* substrate-free Hf₀.₅Zr₀.₅O₂ film 6 cation layers thick, cut parallel to the (1̄11) plane of the monoclinic P21/c crystal, Hf and Zr in alternate planes, with 2 H2O taken up on each face, doped with 1 Ti for Hf per 44 Å² cell, dopants in the outermost cation layer at the face with the higher vacuum level before doping: LDA on r2SCAN+rVV10 geometries (remark: the same calculation in r2SCAN+rVV10 missed its lab check) E_segr relative to Ti in the middle of the slab (negative means segregation is preferred) -0.154 eV per Ti